Computed values

CdZnGe2O6 (space group R3)
functional: SevenNet-l3i5 (machine-learned potential)
G_Hill: 41.30 GPa
Young's modulus (Voigt–Reuss–Hill average): 110.1 GPa
elastic modulus C11: 267.8 GPa
elastic modulus C12: 121.2 GPa
elastic modulus C13: 45.13 GPa
elastic modulus C33: 129.6 GPa